Simulation summary

Hf$_5$Zr$_2$N$_2$ (C2/m, monoclinic), interstitial He atom by r2SCAN → binding energy of a single interstitial He atom -2.35 eV, volume change on inserting one He atom 6.3 Å^3, Δμ$_{tot}$ of the cell upon incorporation of a single He atom 0.00 Bohr magnetons
Ta$_8$Mo$_4$AsSe$_{23}$ (Cm, monoclinic) by r²SCAN+rVV10 → shear modulus μ 31 GPa, Young modulus 76 GPa
BeSc$_2$Se$_4$ (Fd$\bar{3}$m, cubic) by r2SCAN → incompressibility 72 GPa
CsLuZn$_2$Te$_4$ (P$\bar{3}$m1, trigonal) by r²SCAN+rVV10 → cell volume per atom 32.8 Å³/atom
Au2In22ZrGe8S44 (P-1), no spin by r²SCANh → computed energy gap 1.71 eV
Pb$_2$GeO$_4$ (P4$_2$/mbc, tetragonal), face: (0 0 1) by r2SCAN → ⟨γ⟩_Wulff 0.35 J m-2, flatness of the minimum-surface-energy crystal shape 1, particle elongation (Gibbs–Wulff construction) 1.18, E$_{form}$ (5 nm NP) -1.451 eV/atom, {001} Wulff area fraction 0.0 %
Nb$_2$OsB$_2$ (P4/mnc, tetragonal) by r2SCAN → shear modulus μ 168 GPa, Young modulus 425 GPa
Y$_3$NbO$_7$ (C222$_1$, orthorhombic) by r2SCAN → incompressibility 146 GPa
HgScAlSiO$_6$ (C2, monoclinic) by r2SCAN → net magnetization 0.00 μB per atom
Be$_3$Al$_4$N$_6$ (P6$_3$/mmc, hexagonal), substitutional F impurity at the N site by the study of a defect (r²SCAN, against HSE06's band edges) → energy of formation of the defect with the Fermi energy at the gap centre, in the growth limit that favours it -0.83 eV
CrAsO4 (Cmcm) by r2SCAN → maximum atomic magnetic moment μ$_{max}$ 2.38 Bohr magnetons, saturation magnetisation μ_0M_s 0.00 T, energy of the lowest non-ferromagnetic order relative to the ferromagnetic state -12 meV per magnetic atom
Nb10ZnAl4 (P42/mnm), compare: mixture by PBEsol against the same mixture relaxed again → PBEsol energy relative to the mixture of competing phases -17 meV per atom
La4O5Te (P-3m1) by the study of doping limits (r²SCAN, against HSE06's band edges) → p-type pinning energy relative to the VBM -0.60 eV, n-type Fermi-level pinning position below the conduction band edge -0.03 eV
Pt$_2$SiP$_6$ (P2$_1$/c, monoclinic) by r2SCAN → formation energy -0.56 eV/atom
mercury scandium hafnium sulfide HgSc₂HfS₆ (#12) by r2SCAN → formation energy -1.67 eV/atom
ScVO3 (R-3) by HSE06 (remark: the magnetic order is undecided) → maximum atomic magnetic moment μ$_{max}$ 1.55 Bohr magnetons, saturation magnetisation μ_0M_s 0.00 T, energy of the lowest non-ferromagnetic order relative to the ferromagnetic state -1 meV per magnetic atom